Within linear response in PBEsol, ZrBeSi in P63/mmc is found to have an electron-phonon coupling constant λ of 0.11.
A15 SnNb3 in #223 was studied in linear response in PBEsol, where its electron-phonon coupling constant λ equals 2.69. As measured, it has an electron–phonon coupling constant of 1.7 (A15).
Within linear response in PBEsol, Cr3Ge in #223 is found to have an electron-phonon coupling constant λ of 0.41.
PdZr2H2 in #139 was studied in linear response in PBEsol, where its electron-phonon coupling constant λ equals 0.62.